Calculated properties

r2SCAN meta-GGA predicts that Br_Se in a sheet of PtSSe (1 of 12 replaced) has a lattice constant a of 3.621 Å, a height between the outermost atoms of 2.887 Å, a mean distance from the doped site to its 3 nearest neighbours of 2.676 Å and a change in area per atom of 0.035 %.

r²SCAN+D3(BJ) predicts that a sheet of ScAgP2Se6 (space group P-31c, trigonal) (3-layer-thick film) has a theoretical band gap of 1.82 eV.

HSE06 hybrid DFT gives Y2InP (space group R-3m, rhombohedral) a density of states within about 0.4 eV of the Fermi level of 0.374 states/eV per atom.

revPBE0 predicts that neutral v_Na (site 1 of 2) in Na2CaSnBr6 (space group R3, rhombohedral) (30-site supercell) has a theoretical widest gap near the Fermi level of 3.339 eV, a theoretical gap between filled and empty levels of 1.504 eV, a net spin moment of the cell of 1 μB and a largest spin moment on one atom of 0.300 μB.